Nb3SnO6 (P6322) / MACE-MPA-0 (machine-learned potential) (remark: without LO-TO splitting) / highest phonon wavenumber at q = 0 (without LO–TO splitting): 564 1/cm